calcium cerium bromide Ca2CeBr6 in No. 12 by r²SCAN+rVV10 -> shortest Ca–Br bond length 2.87 Å, shortest Ce–Br bond length 3.05 Å
MnIr3Ga2 intermetallic in No. 65 by DFT-r2SCAN -> shortest Ir–Ga bond length 2.58 Å, shortest Mn–Ir bond length 2.64 Å
La5Fe3Al2 intermetallic in No. 199 by DFT-r2SCAN -> shortest Fe–Al bond length 2.59 Å, shortest La–Fe bond length 2.78 Å
calcium platinum indium germanide CaPt2InGe in No. 129 by DFT-r2SCAN -> shortest Pt–Ge bond length 2.42 Å, shortest Pt–In bond length 2.76 Å, shortest Ca–Pt bond length 3.26 Å
V2Ti4C3As3 in No. 15 by DFT-r2SCAN -> shortest V–C bond length 2.09 Å, shortest Ti–C bond length 2.16 Å, shortest Ti–As bond length 2.57 Å
scandium palladium antimonide ScPd5Sb in No. 123 by DFT-r2SCAN -> shortest Pd–Sb bond length 2.65 Å, Pd–Pd nearest-neighbor distance 2.80 Å, shortest Sc–Pd bond length 2.80 Å
CaYAu6 intermetallic in No. 12 by DFT-r2SCAN -> Au–Au nearest-neighbor distance 2.98 Å, shortest Y–Au bond length 2.99 Å, shortest Ca–Au bond length 3.00 Å
scandium zirconium oxide Sc3ZrO in No. 123 by DFT-r2SCAN -> shortest Sc–O bond length 2.20 Å, shortest Sc–Zr bond length 3.19 Å
Nb2FeRh9 intermetallic in No. 123 by DFT-r2SCAN -> shortest Fe–Rh bond length 2.69 Å, Rh–Rh nearest-neighbor distance 2.69 Å, shortest Nb–Rh bond length 2.70 Å
radium cadmium neptunium oxide Ra2CdNpO6 in No. 225 by r²SCAN+U -> shortest Np–O bond length 2.06 Å, shortest Cd–O bond length 2.28 Å, shortest Ra–O bond length 3.08 Å
titanium vanadium indium carbide TiV3In2C2 in No. 156 by DFT-r2SCAN -> shortest V–C bond length 2.04 Å, shortest Ti–C bond length 2.09 Å, shortest V–In bond length 2.91 Å
RhIn2Sn intermetallic in No. 63 by DFT-r2SCAN -> shortest Rh–Sn bond length 2.77 Å, shortest Rh–In bond length 2.78 Å